DFT results

Sr$_{3}$MgHf$_{2}$Zr$_{2}$Sb$_{8}$ [C2/m]; PET-OMat-S (machine-learned potential); E$_{f}$ -0.6 eV/atom
Cr$_{3}$W$_{3}$Os$_{2}$S$_{8}$ [P1]; GGA-PBEsol; mean density of states in a window of roughly ±0.4 eV centred on E$_{F}$ 0.448 states/eV per atom; shear modulus (VRH average) 86.49 GPa; VRH Young's modulus 223.9 GPa; highest Γ-point phonon frequency of the simulation cell 505.6 cm⁻¹; energy of mixing ΔE$_{mix}$ (reference states: W$_{3}$OsS$_{4}$ and Cr$_{3}$OsS$_{4}$, both in space group P-1) 6.369 meV atom⁻¹; Poisson's ratio (Hill) 0.294
monoclinic In$_{2}$Ge$_{2}$O$_{7}$, substitutional bismuth impurity at the germanium site ($\mathrm{Bi_{Ge}}$), site fraction 1/6; GGA-PBEsol; substitution energy 3.7 eV
LaYMg$_{4}$Cd$_{2}$ [P4/mmm]; HSE12; Debye temperature from elastic constants 279.3 K
2H-NbSe$_{2}$ [P6$_{3}$/mmc], substitutional germanium impurity at the selenium site ($\mathrm{Ge_{Se}}$), site fraction 1/16; MS0 (remark: doubtful: it includes the strain energy of another functional's geometry); substitution energy 2.5 eV
YNiCuZn [R3m], neutral yttrium antisite on the copper site ($\mathrm{Y_{Cu}}$), periodic cell with 32 atoms; r²SCAN; average outward displacement of the defect's nearest neighbors 0.121 Å; greatest distance moved by any host atom 0.377 Å
L12 Ni$_{3}$Sn [Pm-3m], substitutional chromium impurity at the tin site ($\mathrm{Cr_{Sn}}$), site fraction 1/8; r²SCAN (remark: doubtful); DOS spin polarization near E$_{F}$ 17.62 %; total spin magnetic moment of the cell 1.833 μ_B
VZn$_{7}$ [Fm-3m], neutral missing zinc atom ($\mathrm{Va_{Zn}}$) (next to 12 Zn), periodic cell with 32 atoms; r2SCAN+D3(BJ)-ATM; mean density of states in a window of roughly ±0.4 eV centred on E$_{F}$ 0.387 states/eV per atom; DOS spin polarization near E$_{F}$ -13.38 %; total spin magnetic moment of the cell 2.291 μ_B; highest spin moment of any atom 1.387 μ_B
TiAl$_{2}$Cl$_{8}$ [C2/c]; r2SCAN+D3(BJ); theoretical maximum gap around the Fermi energy 3.150 eV; theoretical energy gap between occupied and unoccupied states 1.094 eV
ordered Sn$_{0.4}$Ge$_{0.6}$Se$_{0.8}$Te$_{0.2}$ [Cm]; GGA-PBEsol; lattice parameter along the a axis 13.85 Å; b 4.077 Å; lattice parameter c 10.09 Å
La2Sb [P4/nmm], (100) surface, 9.2 Å film; r²SCAN; WF 2.9 eV
W2Ru3Ir3 [P-6m2], Hf substituting for W (site 1 of 2), 1 in 6; r²SCAN; lattice parameter along the a axis 5.493 Å; lattice parameter c 4.399 Å; mean distance between the dopant and its 12 nearest neighbours 2.767 Å; lattice volume change on a per-atom basis 1.152 %
V$_{3}$B$_{2}$ [P4/mbm]; LDA; mean density of states in a window of roughly ±0.2 eV centred on E$_{F}$ 0.368 states/eV per atom
Ru$_{3}$CuAl$_{8}$ [Immm]; HSE; mean density of states in a window of roughly ±0.4 eV centred on E$_{F}$ 0.175 states/eV per atom
AsSeCl [C2/m], neutral arsenic antisite on the selenium site ($\mathrm{As_{Se}}$), 36-atom host supercell, chemical potentials taken from the elemental phases; rVV10; ΔE$_{f}$ 1.0 eV
SmCoSb2 [P4/nmm], (100) surface, 8.6 Å film; GGA-PBEsol; net magnetic moment μ 1.4 Bohr magnetons per atom
ordered Mg$_{0.25}$Hg$_{0.75}$Se$_{0.5}$Te$_{0.5}$ [Pmm2], neutral tellurium antisite on the mercury site ($\mathrm{Te_{Hg}}$) (next to 4 Se), periodic cell with 32 atoms; HISS; theoretical maximum gap around the Fermi energy 1.071 eV; theoretical energy gap between occupied and unoccupied states 1.071 eV
Ta3W2Mo3P8 [Pm]; r²SCAN; mean density of states in a window of roughly ±0.4 eV centred on E$_{F}$ 0.384 states/eV per atom
Ti$_{4}$VAl [Amm2]; GGA-PBEsol; atomic volume 16 Å³ per atom
CsZn4P2As [P4/mmm], neutral phosphorus vacancy (V_{P}), cell size N_atoms = 32; r2SCAN+D3(BJ) (remark: doubtful); total spin magnetic moment of the cell 1 μ_B
Cu$_{3}$AsS$_{4}$ [P-43m]; vdW-DF3-opt2; mean density of states in a window of roughly ±0.4 eV centred on E$_{F}$ 0.386 states/eV per atom
VRh3Ga2 [P4/mmm]; SevenNet-l3i5 (machine-learned potential); stiffness matrix element C44 45.24 GPa; Poisson's ratio (Hill) 0.398; polycrystalline longitudinal elastic wave velocity v$_{l}$ 5.108 km s⁻¹; v$_{t}$ (polycrystal) 2.104 km s⁻¹; Debye temperature from elastic constants 293.5 K
YAgS2 [P3m1], (11-20) surface, 10.0 Å film; HSE; CBM depth below vacuum 2.5 eV
Hf3TiC2N2 [C2/m], neutral C vacancy (next to 6 Hf), 48-atom cell, from the pure elements; PET-MAD-S 1.6 (machine-learned potential); ΔE$_{f}$ 1.5 eV
Ta$_{2}$Ru$_{3}$In [P4/mmm]; rev-vdW-DF2; mean density of states in a window of roughly ±0.4 eV centred on E$_{F}$ 0.802 states/eV per atom
Ag$_{3}$Te [Pm-3m], neutral missing silver atom ($\mathrm{v_{Ag}}$), Ag-rich limit, 32-atom supercell; rev-vdW-DF2 (remark: doubtful: it includes the strain energy of another functional's geometry); ΔE$_{f}$ 0.0 eV
Co$_{5}$CuAl$_{6}$ [Cmmm]; GGA-PBEsol; E$_{f}$ -0.5 eV/atom
ordered CaIr$_{2}$Ga$_{1.5}$Al$_{0.5}$ [P-4m2], substitutional zinc impurity at the gallium site ($\mathrm{Zn_{Ga}}$) (4-fold site), site fraction 1/12; GAM (remark: doubtful: it includes the strain energy of another functional's geometry); substitution energy 0.9 eV
Pd$_{5}$Au$_{4}$Ag$_{2}$ [P-1]; r²SCAN; lattice parameter along the a axis 4.917 Å; b 4.945 Å; lattice parameter c 7.486 Å; ρ 14.30 g/cm³; mean NN distance 2.815 Å; minimum atomic pair distance r$_{min}$ 2.814 Å
AgTeF6 [Fm-3m], (110) surface, 9.1 Å film; r2SCAN+SOC (remark: doubtful: it includes the strain energy of another functional's geometry); surface energy σ 0.2 J m⁻²
Ti$_{4}$As$_{3}$ [I-43d], substitutional scandium impurity at the titanium site ($\mathrm{Sc_{Ti}}$), site fraction 1/16; GGA-PBEsol; mean density of states in a window of roughly ±0.4 eV centred on E$_{F}$ 0.752 states/eV per atom
ordered Ba$_{0.5}$Ca$_{0.5}$S [P6$_{3}$/mmc], substitutional lead impurity at the calcium site ($\mathrm{Pb_{Ca}}$), site fraction 1/8; r²SCAN; theoretical maximum gap around the Fermi energy 2.377 eV; theoretical energy gap between occupied and unoccupied states 2.377 eV